{"formula": "Sc2AuAl", "sg": "No. 123", "xc": "r2SCAN", "⟨q_Bader⟩(Sc) [e]": 1.49, "⟨q_Bader⟩(Au) [e]": -1.69, "⟨q_Bader⟩(Al) [e]": -1.29}
{"formula": "K6BaO4", "sg": "No. 186", "xc": "r2SCAN", "⟨q_Bader⟩(K) [e]": 0.78, "⟨q_Bader⟩(Ba) [e]": 1.34, "⟨q_Bader⟩(O) [e]": -1.50}